DFT results

Heusler Pd2MnSb (Fm-3m) | r2SCAN (remark: with spin-orbit coupling) | ΔE vs. competing phases: 44 meV/atom
Y4Mg4ON2Se5BrF (P-1) | r2SCAN+rVV10 | ΔE vs. competing phases: 26 meV/atom
V4CoNi3Cu4 (P2/m) | r2SCAN | ΔE vs. competing phases: 57 meV/atom | DOS at EF: 0.68 per eV per atom
K3Pd8Hg (R3m) | r2SCAN | ΔE vs. competing phases: 47 meV/atom | DOS at EF: 0.71 per eV per atom